HSE06 predicts that technetium trioxide [No. 62] has a maximum local magnetic moment of 0.33 μB and a magnetization of 0.00 T.

r2SCAN gives Cu4Si3 [R-3m] a ρ of 5.57 g/cm^3, a signed distance to the hull of all other phases (positive above) of 65 meV atom⁻¹, an E_coh of 4.22 eV per atom and a D(EF) of 0.20 per eV per atom.

r²SCAN+U predicts that MnTi2O4 [P41] has a maximum local magnetic moment of 4.02 μB, a magnetization of 0.43 T and an energy of the lowest non-ferromagnetic order relative to the ferromagnetic state of -23 meV per magnetic atom.

r²SCAN+U gives Mg2Cd5FeSn4O16 [P2] an E_f of -1.88 eV per atom.

r2SCAN gives Pa3Si [Pm-3n] (remark: the magnetic order is undecided) a net magnetic moment μ of 0.96 μ_B/atom.

r2SCAN gives Ta2As3 [No. 12] an average volume per atom of 17.6 Å^3/atom.

r2SCAN predicts that HfFeSi3 [No. 187] has an average volume per atom of 14.6 Å^3/atom.

r2SCAN predicts that a (001) slab of LiTh3SbO5 [No. 129] has an ionization potential of 2.08 eV.

r²SCAN+rVV10 gives iron indium selenide [No. 121] a ρ of 5.25 g/cm^3 and an E_coh of 3.58 eV per atom.

r²SCAN+U+rVV10 predicts that Fe2OCl4 [C2/m] has a ρ of 2.98 g/cm^3 and a signed distance to the hull of all other phases (positive above) of 79 meV atom⁻¹.

r²SCAN+rVV10 predicts that Au2HfS3 [No. 2] has a net magnetic moment μ of 0.00 μ_B/atom.

r²SCAN+U predicts that MnFe6In3GaGeO18 [Pnn2] has an E(lowest collinear) − E(noncollinear) of 9.5 meV per magnetic atom, an energy gain of noncollinear order at fixed geometry of 8.1 meV per magnetic atom, a noncoplanar energy gain ΔE vs. the lowest collinear or coplanar spin arrangement of 0.0 meV per magnetic atom, an energy gain ΔE of the lowest spin order identified, collinear or noncollinear, vs. the candidate's own order of 9.5 meV per magnetic atom and a ΔE = E(FM) − E(lowest order, noncollinear included) of 214 meV per magnetic atom.

r2SCAN predicts that ruthenium trioxide [No. 167] has a ρ of 5.65 g/cm^3, a signed distance to the hull of all other phases (positive above) of 134 meV atom⁻¹, an E_coh of 4.48 eV per atom and a D(EF) of 0.44 per eV per atom.

r2SCAN predicts that Fr2HgO2 [I4/mmm] has a net magnetic moment μ of 0.00 μ_B/atom.

r2SCAN predicts that Sr2IrO5 [No. 33] has an average volume per atom of 13.6 Å^3/atom.

r2SCAN gives PbZrF8 [No. 119] a B0 of 75 GPa.

r²SCAN+U+rVV10 gives NiPd2F6 [No. 61] an average volume per atom of 11.6 Å^3/atom.

r²SCAN+U predicts that copper metasilicate [No. 2] has a ρ of 4.14 g/cm^3 and a signed distance to the hull of all other phases (positive above) of 42 meV atom⁻¹.

PBEsol gives Ti15Mo6Al7 [No. 148] a B0 of 152 GPa.

r2SCAN predicts that TiSnO4 [No. 26] has a ρ of 5.13 g/cm^3 and an E_coh of 5.69 eV per atom.

r2SCAN predicts that the (312) surface of Ac5Rh2 [C2/c] (remark: perhaps lowered by a distortion) has a surface energy σ of 0.69 J/m².

r²SCAN+rVV10 gives rock-salt silver iodide a net magnetic moment μ of 0.00 μ_B/atom.

r2SCAN gives Os2FeGe [No. 225] a calculated bandgap of 0.00 eV.

r2SCAN gives Ti2VGa [No. 123] an E_f of -0.31 eV per atom.

diffusion Monte Carlo on cohesion (with LDA's fixed nodes, against r²SCAN) predicts that calcium magnesium nitride [No. 164] has a change in cohesive energy on going from DFT to diffusion QMC of -0.12 eV per atom.

r2SCAN gives Mn4NiRhAlGe [No. 25] an E_f of -0.37 eV per atom.

r²SCAN+rVV10 predicts that RhZrSbSe5 [No. 10] has a ρ of 5.93 g/cm^3, a signed distance to the hull of all other phases (positive above) of 173 meV atom⁻¹, an E_coh of 4.23 eV per atom and a D(EF) of 0.29 per eV per atom.

r2SCAN predicts that a (101) slab of Sm5Fe2Ga [No. 140] has a surface energy σ of 1.10 J/m².

r2SCAN predicts that Ba3Cu2O5 [Immm] has an average volume per atom of 16.2 Å^3/atom.

r2SCAN gives Co3Ni [No. 194] a self-consistent r2SCAN anisotropy field of -0.4 T, a hardness parameter κ from self-consistent r2SCAN calculations of 0.00, a theoretical maximum BH product from self-consistent r2SCAN calculations of 0 kJ/m³ and a magnetic polarization (J = μ_0M) from r2SCAN of 1.67 T.

r²SCAN+rVV10 gives Te2S4 [No. 12] an average volume per atom of 27.6 Å^3/atom.

r2SCAN gives YHfGe2N5 [No. 62] a ρ of 6.40 g/cm^3, a signed distance to the hull of all other phases (positive above) of 59 meV atom⁻¹ and an E_coh of 5.64 eV per atom.